First-principles data

Compound  Space group  System  Theory  Remark  ΔHf [eV atom⁻¹]  experiment
W2Co3Ag intermetallic  R-3m  -  GGA-PBE  -  0.45  -
Ti4AlC2Bi  P-6m2  -  PET-MAD-S 1.6 (machine-learned potential)  -  -0.71  -
Na2ZnSiO4  C222_1  -  PBE+D3  -  -2.22  -
indium copper oxide InCu3O2  Pmma  -  revPBE  -  -0.34  -
SnSi3C2Ge2  Pm  -  rSCAN  doubtful: it includes the strain energy of another functional's geometry  0.26  -
kieserite-type MgH2SeO5  -  -  r²SCAN  -  -1.42  MgH2SeO5 (phase not stated): formation enthalpy = -1298.2 kJ/mol (powder, 298.15 K, solution calorimetry)
bismuth selenide Bi2Se3  R-3m  -  DFT-LDA  doubtful: it includes the strain energy of another functional's geometry  -0.01  formation enthalpy = -140.2 kJ/mol, or -0.2906 eV/atom (298 K)
tungsten tantalum telluride WTaTe4  -  2D form  GGA-PBE  -  -0.22  -
ScB5N6  R32  -  DFT-LDA  doubtful: it includes the strain energy of another functional's geometry  -1.26  -
AlMo  Cmmm  -  MACE-MPA-0 (machine-learned potential)  -  -0.12  -
TiSSe  P-3m1  -  PBE+D3(BJ)  -  -1.12  -
AlBNP  Cm  -  PET-MAD-S 1.6 (machine-learned potential)  -  -0.44  -
MoZrCN  P4/mmm  -  AM05  -  -0.78  -
barium lead tin oxide BaPbSn2O6  P4/mmm  -  DFT-LDA  doubtful: it includes the strain energy of another functional's geometry  -2.09  -
strontium tin antimonide SrSnSb  R3  -  PET-OMAD-S (machine-learned potential)  -  -0.48  -
CsSnBrCl2  P4/mmm  -  GGA-PBEsol  -  -1.44  -
barium hafnium titanium selenide Ba2HfTiSe6  P-3m1  -  SevenNet-l3i5 (machine-learned potential)  -  -1.57  -
niobium molybdenum tin sulfide NbMoSn2S8  Pmm2  -  MS2  doubtful: it includes the strain energy of another functional's geometry  -0.45  -
BiAlO2Te  I4mm  -  r²SCAN  -  -1.38  -
TiSi3O8  P3m1  -  MACE-MPA-0+D3(BJ) (machine-learned potential)  -  -2.95  -
ordered CdTe0.75Se0.25  P-43m  -  revPBE+D3(BJ)  -  -0.34  -
HfNbCN  C2  -  r2SCAN+D3(BJ)  -  -1.31  -
HfTiGe2Si2  F222  -  PET-OMat-S (machine-learned potential)  -  -0.43  -
Pt2Ni2GeSi3  Pm  -  PET-OMat-S (machine-learned potential)  -  -0.50  -
Suzuki-type Li6MgCl8  Fm-3m  -  WC  doubtful: it includes the strain energy of another functional's geometry  -1.90  -
ordered SnS0.5Se0.5  Pmmn  -  GGA-PBEsol  -  -0.45  -
CsGeClI2  Pmmm  -  revTPSS  doubtful: it includes the strain energy of another functional's geometry  -1.04  -
ScYN2  P4/mmm  -  GGA-PBEsol  -  -1.87  -
hafnium tin oxide HfSnO4  P2_1/m  P21/m site ordering, fraction of unlike pairs = 60%  SevenNet-l3i5 (machine-learned potential)  -  -2.50  -
WMoS4  -  sheet  GGA-PBEsol  -  -0.76  -
Ru2CoNiSi8  R3m  -  RPBE  doubtful: it includes the strain energy of another functional's geometry  -0.30  -
indium gallium aluminum antimonide InGaAl2Sb4  Cm  -  PET-OMat-S (machine-learned potential)  -  -0.13  -